Formula & System & Method & Remark & Result \\
\hline
isolated system of one neutral hafnium atom and one neutral iridium atom & lowest electronic state found, the interaction energy over the bare nuclei's repulsion & scalar-relativistic r²SCAN & not checked against measurements; lacks spin-orbit coupling, which matters here & φ(r = 1.8 Å) -7e-05; φ(r = 2 Å) -0.000148 \\
isolated system of one neutral lithium atom and one neutral indium atom & lowest electronic state found, the interaction energy over the bare nuclei's repulsion & scalar-relativistic r²SCAN & not checked against measurements & φ(r = 0.8 Å) 0.0299; φ(r = 0.9 Å) 0.0215; φ(r = 1 Å) 0.0155; φ(r = 1.1 Å) 0.0114; φ(r = 1.2 Å) 0.00844; φ(r = 1.3 Å) 0.00633 \\